Q: What does DFT (PBEsol) give for orthorhombic Nb<sub>2</sub>CS [Pmc2<sub>1</sub>] (external pressure of 4.5 GPa)?
A: The electronic DOS in a window of about ±0.2 eV centered on the Fermi energy is 0.267 states/eV per atom.

Task: estimate the DFT (PBE) result for Pb2TiNbO6 [P4/mmm].
Answer: electronic DOS in a window of about ±0.2 eV centered on the Fermi energy 0.274 states/eV per atom

Task: estimate the r2SCAN meta-GGA result for TiIrCo2 [P4/mmm] (+0.5% biaxial strain in the (110) plane).
Answer: electronic DOS in a window of about ±0.2 eV centered on the Fermi energy 0.964 states/eV per atom, average band velocity magnitude at E<sub>F</sub> 3.171 10⁵ m/s, elastic strain energy 0.859 meV atom⁻¹ and mean in-plane stress σ<sub>∥</sub> (positive = tensile) 2.607 GPa

Task: estimate the r2SCAN meta-GGA result for cubic Li<sub>2</sub>AuBi [F-43m].
Answer: electronic DOS in a window of about ±0.2 eV centered on the Fermi energy 0.110 states/eV per atom

Q: What does LAK give for cubic S [Pm-3m] (external pressure of 4.5 GPa)?
A: The electronic DOS in a window of about ±0.2 eV centered on the Fermi energy is 0.396 states/eV per atom and the average band velocity magnitude at E<sub>F</sub> is 15.89 10⁵ m/s.

Task: estimate the DFT (PBEsol) result for CaCdZnSb2 [P3m1] (+2% biaxial strain in the (0001) plane).
Answer: electronic DOS in a window of about ±0.2 eV centered on the Fermi energy 0.057 states/eV per atom, elastic strain energy 5.407 meV atom⁻¹ and mean in-plane stress σ<sub>∥</sub> (positive = tensile) 1.769 GPa

Task: estimate the vdW-DF-cx result for tetragonal ZrPdPb<sub>2</sub> [P4/nmm].
Answer: electronic DOS in a window of about ±0.2 eV centered on the Fermi energy 0.479 states/eV per atom

Q: What does DFT (PBEsol) give for NbMoS4 [P-6m2] (+1% uniaxial strain along [11-20])?
A: The electronic DOS in a window of about ±0.2 eV centered on the Fermi energy is 0.432 states/eV per atom.

Task: estimate the DFT-LDA result for monoclinic PtPdNi<sub>2</sub>Ge<sub>4</sub> [Pm] (uniaxial [010] strain of -3.6%).
Answer: electronic DOS in a window of about ±0.2 eV centered on the Fermi energy 0.330 states/eV per atom

Q: What does revPBE give for trigonal Cd<sub>2</sub>BiAsTe<sub>6</sub> [P31m]?
A: The electronic DOS in a window of about ±0.2 eV centered on the Fermi energy is 0.588 states/eV per atom.

Task: estimate the r2SCAN meta-GGA result for cubic NiPt<sub>2</sub> [Fm-3m].
Answer: electronic DOS in a window of about ±0.2 eV centered on the Fermi energy 0.654 states/eV per atom, average band velocity magnitude at E<sub>F</sub> 3.377 10⁵ m/s, spin polarisation in the vicinity of the Fermi level -41.00 % and largest atomic spin magnetic moment 1.217 Bohr magnetons

Q: What does vdW-DF-cx give for monoclinic CoGe ([010], [100] shear strain component = +4.5%)?
A: The electronic DOS in a window of about ±0.2 eV centered on the Fermi energy is 0.589 states/eV per atom.

Q: What does r2SCAN meta-GGA give for CaNi2As2 [I4/mmm]?
A: The electronic DOS in a window of about ±0.2 eV centered on the Fermi energy is 0.465 states/eV per atom.

Q: What does revPBE+D3(BJ) give for B2 AuMg (uniaxially strained by +3.6% along [001], zero transverse strain)?
A: The electronic DOS in a window of about ±0.2 eV centered on the Fermi energy is 0.280 states/eV per atom, the average band velocity magnitude at E<sub>F</sub> is 13.44 10⁵ m/s, the elastic strain energy is 7.755 meV atom⁻¹ and the uniaxial stress (tension positive) is 4.163 GPa.

Q: What does DFT-LDA give for monoclinic AuInSn [Cm] (+3% equibiaxial strain in (001), other strain components zero)?
A: The electronic DOS in a window of about ±0.2 eV centered on the Fermi energy is 0.346 states/eV per atom, the elastic strain energy is 20.09 meV atom⁻¹ and the mean in-plane stress σ<sub>∥</sub> (positive = tensile) is 4.599 GPa.

Q: What does DFT-LDA give for MnFe3 [P4/mmm] (+1% biaxial strain in the (110) plane)?
A: The electronic DOS in a window of about ±0.2 eV centered on the Fermi energy is 1.313 states/eV per atom, the average band velocity magnitude at E<sub>F</sub> is 2.299 10⁵ m/s, the spin polarisation in the vicinity of the Fermi level is 48.19 % and the largest atomic spin magnetic moment is 2.086 Bohr magnetons.

Task: estimate the r2SCAN meta-GGA result for tetragonal Ce<sub>2</sub>GaSb<sub>4</sub>As [I4mm].
Answer: electronic DOS in a window of about ±0.2 eV centered on the Fermi energy 0.899 states/eV per atom

Task: estimate the DFT (PBE) result for hexagonal MnFeAs [P-62m] (remark: doubtful).
Answer: electronic DOS in a window of about ±0.2 eV centered on the Fermi energy 0.433 states/eV per atom and spin polarisation in the vicinity of the Fermi level -28.56 %

Task: estimate the PBEsol+SOC result for YTi2S4I [P4/mmm].
Answer: electronic DOS in a window of about ±0.2 eV centered on the Fermi energy 0.487 states/eV per atom

Task: estimate the DFT (PBEsol) result for hexagonal BiVS<sub>4</sub> [P-6m2].
Answer: electronic DOS in a window of about ±0.2 eV centered on the Fermi energy 0.716 states/eV per atom, spin polarisation in the vicinity of the Fermi level -27.15 % and largest atomic spin magnetic moment 0.694 Bohr magnetons

Q: What does DFT (PBE) give for Li2NiHfS4 [P2/m] (on the lattice of Li2NiTiS4)?
A: The electronic DOS in a window of about ±0.2 eV centered on the Fermi energy is 0.376 states/eV per atom.

Q: What does MS2 give for orthorhombic ordered TiSi<sub>0.5</sub>Ge<sub>0.5</sub> [Pmmm]?
A: The electronic DOS in a window of about ±0.2 eV centered on the Fermi energy is 0.523 states/eV per atom.

Q: What does DFT (PBEsol) give for WCrGe2Si2 [Amm2] (+3% biaxial strain in the (001) plane) (remark: doubtful)?
A: The electronic DOS in a window of about ±0.2 eV centered on the Fermi energy is 0.191 states/eV per atom.

Q: What does r2SCAN meta-GGA give for rhombohedral CuGaO<sub>2</sub> [R3m] (uniaxially strained by +2.25% along [11-20], zero transverse strain)?
A: The electronic DOS in a window of about ±0.2 eV centered on the Fermi energy is 0.334 states/eV per atom.

Task: estimate the DFT (PBEsol) result for rhombohedral ordered Sn<sub>2.5</sub>Ge<sub>0.5</sub>C<sub>2</sub> [R3m].
Answer: electronic DOS in a window of about ±0.2 eV centered on the Fermi energy 0.314 states/eV per atom

Task: estimate the PW91 result for TaNbCN [P3m1] (+2.4% biaxial strain in the (0001) plane, other dimensions held).
Answer: electronic DOS in a window of about ±0.2 eV centered on the Fermi energy 0.673 states/eV per atom

Q: What does DFT (PBE) give for Ta4C5 [I4/m]?
A: The electronic DOS in a window of about ±0.2 eV centered on the Fermi energy is 0.375 states/eV per atom.

Q: What does SCAN give for hexagonal WC [P-6m2]?
A: The electronic DOS in a window of about ±0.2 eV centered on the Fermi energy is 0.137 states/eV per atom.

Q: What does r2SCAN meta-GGA give for hexagonal CrP [P6<sub>3</sub>/mmc] (in the unit cell of CrAs)?
A: The electronic DOS in a window of about ±0.2 eV centered on the Fermi energy is 0.411 states/eV per atom, the average band velocity magnitude at E<sub>F</sub> is 3.730 10⁵ m/s, the spin polarisation in the vicinity of the Fermi level is 90.89 % and the largest atomic spin magnetic moment is 3.271 Bohr magnetons.

Task: estimate the DFT (PBEsol) result for L21 MnCo<sub>2</sub>Ge (in the unit cell of MnCo<sub>2</sub>Si) (remark: doubtful).
Answer: electronic DOS in a window of about ±0.2 eV centered on the Fermi energy 0.301 states/eV per atom, average band velocity magnitude at E<sub>F</sub> 5.282 10⁵ m/s, spin polarisation in the vicinity of the Fermi level 93.52 % and largest atomic spin magnetic moment 2.943 Bohr magnetons
When unstrained MnCo2Ge (Fm-3m) is measured, the ordered moment is 3.61 μB (for Mn, spin moment, neutron scattering).

Q: What does optB88-vdW give for orthorhombic HfCSi [Fdd2] (external pressure of 1.5 GPa)?
A: The electronic DOS in a window of about ±0.2 eV centered on the Fermi energy is 0.212 states/eV per atom.

Task: estimate the DFT (PBEsol) result for cubic ScAs [Fm-3m] (in the unit cell of YAs).
Answer: electronic DOS in a window of about ±0.2 eV centered on the Fermi energy 0.140 states/eV per atom, isotropic shear modulus μ (Hill approximation) 35.82 GPa, isotropic Young's modulus in the Voigt–Reuss–Hill (VRH) scheme 83.34 GPa, c<sub>11</sub> 84.71 GPa, c<sub>12</sub> 19.50 GPa and c<sub>44</sub> 38.15 GPa